Simulation summary

According to DFT (PBEsol), LaIr$_{2}$In$_{2}$ (space group I4/mmm, no. 139) (remark: without LO-TO splitting) has a top optical phonon of 213 cm-1.